Simulation summary

## PtPdSn4 (No. 123), gold-on-platinum substitution, 1/4 substitution
DFT (r2SCAN) results
ΔE_sub: 1.22 eV

## Co2AgAl4 (R-3m), (11-20) surface, 7.0 Å film
DFT-PBEsol results
work function φ: 4.25 eV

## MgRh4Ge6(001) surface (No. 121), 4.5 Å slab
r2SCAN+SOC results
remark: doubtful: it includes the strain energy of another functional's geometry
surface energy per unit area: 1.36 J m⁻²

## CsPbInBrCl5 (No. 1)
SevenNet-l3i5 (machine-learned potential) results
bulk modulus B: 8 GPa

## Co3Ni4Cu (No. 99)
r2SCAN-L results
DOS near E_F (about ±0.4 eV): 1.082 states/eV per atom
spin polarization ratio near the Fermi energy: -68.55 %
maximum spin magnetic moment on a single atom: 1.784 Bohr magnetons

## Zr8Ni3Au (No. 21), platinum-on-nickel substitution (site 1 of 3), 1/9 substitution
DFT (r2SCAN) results
ΔE_sub: -1.66 eV

## CaAg2Zn2 (No. 139)
DFT (r2SCAN) results
a-axis length: 4.227 angstrom
length of lattice vector c: 11.19 angstrom

## V2CoNiSi2 (R-3m)
PET-OMat-S (machine-learned potential) results
remark: doubtful: it relaxed to a cell whose proportions differ from the given one's by over 8%; without LO-TO splitting
ω_max(Γ): 341 cm⁻¹

## MgZrRh (No. 62), palladium-on-rhodium substitution, 1/8 substitution
optB88-vdW results
remark: doubtful: it includes the strain energy of another functional's geometry
ΔE_sub: 0.13 eV

## LaYSc6 (P-6m2), neutral La-on-Sc antisite (site 2 of 2), 24-atom cell
DFT (r2SCAN) results
avg. 1NN radial relaxation around the defect (+ outward, − inward): 0.052 angstrom
largest atomic shift in the host crystal: 0.088 angstrom

## In3GaSe3S (Pmc21), sheet, 2 layers
HSE06+D3 results
mean distance to the closest neighbouring atom: 2.521 angstrom
z_max − z_min of the atomic positions: 13.71 angstrom
mean layer spacing: 8.505 angstrom

## La2H2Cl3I (P3m1), S substituting for Cl (site 2 of 3), 1 in 12
r2SCAN+D3(BJ) results
ΔE_sub: 3.14 eV